Simulation summary

With r2SCAN+rVV10, we obtain for vacancy-compensated Sc-doped ZrO2 (monoclinic, P21/c) with 12.5% Sc on cation sites and 3.12% vacancies on O sites (clamped to the polar phase's (001) plane at +2% biaxial strain, in its own lowest orientation, one quasi-random Zr28Sc4O62 cell) a mean Born effective charge of Sc of 3.91 e, a mean Born effective charge of Zr of 5.23 e and a mean Born effective charge of O of -2.61 e.